| compound | symmetry | theory | heat of formation [eV atom⁻¹] |
|---|---|---|---|
| HgAu2S2 | No. 76 | r2SCAN+rVV10 | -0.09 |
| Eu4BiSbO | I4mm | r2SCAN+rVV10 | -1.78 |
| CsNa2Bi | Fm-3m | r2SCAN+rVV10 | -0.48 |
| CeZrAs4 | No. 99 | DFT (r2SCAN) | -0.97 |
| CuFeF4 | No. 140 | DFT (r2SCAN) | -2.09 |
| BaCa2F6 | No. 15 | DFT (r2SCAN) | -4.17 |
| Th2RhAuBi2 | P-4m2 | r2SCAN+D4 | -0.73 |
| Rb2ZrF6 | No. 225 | r2SCAN0 | -3.70 |
| SrTe2O7 | Imma | DFT (r2SCAN) | -1.52 |
| BiN | P4/nmm | r2SCAN+D4 | 0.53 |
| Fe3Zn | No. 225 | DFT (r2SCAN) | 0.04 |
| CrAu4 | No. 87 | DFT (r2SCAN) | -0.08 |